First-principles data

## bare molybdenum(110), reaction MoO2Cl2 → MoO2Cl* + Cl* at a full inhibitor layer of benzenethiol (bound by PhSH → C6H5S* + ½ H2; 2.0 per nm²), 1.54 nm² surface unit cell, gas-phase pressure of 10 Pa
transition-state theory on optB88-vdW//r²SCAN+rVV10 results
remark: not checked against measurements; the inhibitors move aside, over an unknown barrier; with estimated vibrations
activation energy for reaction out of the adsorbed state from the Arrhenius equation at 400 °C: 0.47 eV
log10[k(400 °C)/s⁻¹] for the adsorbed precursor state reacting: 9.7
log10 of the reverse rate constant in s⁻¹ at 400 °C: 4.0
log10 of the reactive sticking coefficient at 400 °C: 0.0

## bare W(110), reaction WF6 → WF5* + F*, 1.13 nm² cell, gas at 10 Pa
transition-state theory on rev-vdW-DF2//r²SCAN+rVV10 results
remark: this method missed its lab check on sticking probabilities; a lower, reacted state exists
activation energy for reaction out of the adsorbed state from the Arrhenius equation at 250 °C: 0.08 eV
log10[k(250 °C)/s⁻¹] for the adsorbed precursor state reacting: 11.5
log10 of the reverse rate constant in s⁻¹ at 250 °C: -2.0
log10 of the reactive sticking coefficient at 250 °C: 0.0

## amorphous Si$_{3}$N$_{4}$ with surface densities of 4.3 NH$_{2}$ and 4.3 NH per nm², reaction N-H* + Cu(dmap)2 → N-Cu(dmap)* + Hdmap (Cu(dmap)2 = bis(1-dimethylamino-2-propoxo)copper), 2.33 nm² surface unit cell, gas-phase pressure of 10 Pa
transition-state theory on ωB97M-V//r²SCAN+rVV10 results
remark: r2SCAN+rVV10 missed its lab check on sticking probabilities; its edge-sharing tetrahedra may be unusually reactive; one patch of a glass that a learned potential made; the slab has a lower form
activation energy for reaction out of the adsorbed state from the Arrhenius equation at 250 °C: 0.66 eV
log10[k(250 °C)/s⁻¹] for the adsorbed precursor state reacting: 5.3
log10 of the reverse rate constant in s⁻¹ at 250 °C: 10.7
log10 of the reactive sticking coefficient at 250 °C: -0.9

## (101)-oriented α-cristobalite SiO$_{2}$ capped with 4.9 Cl atoms per nm² of surface, reaction MoOCl4 → MoOCl4(Cl)* (in which the surface's Si-Cl bond parts, with what it took from the surface in brackets), 1.63 nm² surface unit cell, gas-phase pressure of 10 Pa
transition-state theory on r²SCAN+rVV10 results
remark: this method missed its lab check on sticking probabilities
activation energy for reaction out of the adsorbed state from the Arrhenius equation at 250 °C: 1.39 eV
log10 of the forward prefactor in s⁻¹ at 250 °C, with the adsorbed state as the initial state: 11.4
log10[k(250 °C)/s⁻¹] for the adsorbed precursor state reacting: -2.0
log10 of the reverse rate constant in s⁻¹ at 250 °C: 1.6
log₁₀ of the forward reaction rate per surface site (s⁻¹) at 250 °C, back reaction ignored: -11.1

## amorphous Al2O3 with 7.2 OH per nm², reaction C6H15OSi* + H2 → C6H16OSi + H* at a full inhibitor layer of butyl(dimethylamino)dimethylsilane (bound by SiMe2(nBu)(NMe2) + H* → SiC6H15* + C2H7N; 2.7 per nm²), 1.11 nm² cell, gas at 10 Pa
transition-state theory on ωB97M-V//r²SCAN+rVV10 results
remark: r2SCAN+rVV10 missed its lab check on layers' densities and losses; one patch of a glass that a learned potential made; the slab has a lower form
activation energy for reaction out of the adsorbed state from the Arrhenius equation at 250 °C: 1.97 eV
log10[k(250 °C)/s⁻¹] for the adsorbed precursor state reacting: -7.4
log10 of the reverse rate constant in s⁻¹ at 250 °C: 12.2
log10 of the reactive sticking coefficient at 250 °C: -21.3

## amorphous HfO$_{2}$ with 6.7 OH/nm², reaction O-H* + ZrCl4 → O-ZrCl3* + HCl at a full inhibitor layer of butanethiol (bound by BuSH + OH* → C4H9S* + H2O; 3.3 per nm²), less one molecule per cell,, 1.19 nm² surface unit cell, gas-phase pressure of 10 Pa
transition-state theory on ωB97M-V//r²SCAN+rVV10 results
remark: not checked against measurements; an unconfirmed saddle; one patch of a glass that a learned potential made; with estimated vibrations
activation energy for reaction out of the adsorbed state from the Arrhenius equation at 250 °C: 1.07 eV
log10[k(250 °C)/s⁻¹] for the adsorbed precursor state reacting: 2.8
log10 of the reverse rate constant in s⁻¹ at 250 °C: 11.8
log10 of the reactive sticking coefficient at 250 °C: 0.0

## clean TiN(100) surface, reaction Ir(acac)3 → IrC5H7O2* + C5H7O2* + C5H7O2* (in which further bonds part too; Ir(acac)3 = tris(acetylacetonato)iridium), 1.78 nm² surface unit cell, gas-phase pressure of 10 Pa
transition-state theory on optB88-vdW//r²SCAN+rVV10 results
remark: r2SCAN+rVV10 missed its lab check on sticking probabilities; a structure isn't fully relaxed; the adsorbed molecule has a nearly broken bond
activation energy for reaction out of the adsorbed state from the Arrhenius equation at 250 °C: 0.16 eV
log10[k(250 °C)/s⁻¹] for the adsorbed precursor state reacting: 12.5

## bare ruthenium(0001), reaction [C4H10O3P]H* + HfCl4 → [C4H10O3P]HfCl3* + HCl at a full inhibitor layer of butylphosphonic acid (bound by BuPO3H2 → PC4H10O3* + ½ H2; 5.7 per nm²), less one molecule per cell,, 1.57 nm² surface unit cell, gas-phase pressure of 10 Pa
transition-state theory on optB88-vdW//r²SCAN+rVV10 results
remark: not checked against measurements; a higher saddle may lie on the way; from a constrained structure, not a true saddle; the reference layer relaxed to a lower form; the top may be a constrained point on the way into the layer; with estimated vibrations
activation energy for reaction out of the adsorbed state from the Arrhenius equation at 250 °C: 1.33 eV
log10[k(250 °C)/s⁻¹] for the adsorbed precursor state reacting: -0.5
log10 of the reverse rate constant in s⁻¹ at 250 °C: -13.6
log10 of the reactive sticking coefficient at 250 °C: -13.5

## bare copper(111), reaction Ru(EtCp)(dmpd) → C14H19Ru* + H* (by C-H scission; Ru(EtCp)(dmpd) = (2,4-dimethylpentadienyl)(ethylcyclopentadienyl)ruthenium) at a full inhibitor layer of aniline (bound by aniline → C6H6N* + ½ H2; 5.4 per nm²), less one molecule per cell,, 1.48 nm² surface unit cell, gas-phase pressure of 10 Pa
transition-state theory on optB88-vdW//r²SCAN+rVV10 results
remark: not checked against measurements; a structure isn't fully relaxed; a surface atom is drawn up, over an unknown barrier; from a constrained structure, not a true saddle; with estimated vibrations
activation energy for reaction out of the adsorbed state from the Arrhenius equation at 250 °C: 2.89 eV
log10[k(250 °C)/s⁻¹] for the adsorbed precursor state reacting: -13.8
log10 of the reactive sticking coefficient at 250 °C: -25.9

## amorphous WO$_{3}$ slab with a surface OH density of 4.1 per nm², modeling the native oxide on tungsten, reaction O-H* + MoCl5 → O-MoCl4* + HCl at a full inhibitor layer of 3-hexyne (bound by hexyne + H* → C6H11*; 2.7 per nm²), less one molecule per cell,, 1.46 nm² surface unit cell, gas-phase pressure of 10 Pa
transition-state theory on HSE06-D3(BJ)//r²SCAN+rVV10 results
remark: not checked against measurements; from a constrained structure, not a true saddle; one patch of a glass that a learned potential made; the products lie above the transition state; with estimated vibrations
activation energy for reaction out of the adsorbed state from the Arrhenius equation at 400 °C: 1.02 eV
log10[k(400 °C)/s⁻¹] for the adsorbed precursor state reacting: 6.4
log10 of the reactive sticking coefficient at 400 °C: -5.0

## H-passivated Si(110) with a single H bonded to every outermost Si atom, reaction Si-H* + RuO4 → Si-(RuO4·H)*, 1.25 nm² surface unit cell, gas-phase pressure of 10 Pa
transition-state theory on r²SCAN+rVV10 results
remark: this method missed its lab check on sticking probabilities; a lower path may exist; a lower, reacted state exists; an electron probably moves on adsorption
activation energy for reaction out of the adsorbed state from the Arrhenius equation at 250 °C: 0.15 eV
log10 of the forward prefactor in s⁻¹ at 250 °C, with the adsorbed state as the initial state: 11.9
log10[k(250 °C)/s⁻¹] for the adsorbed precursor state reacting: 10.5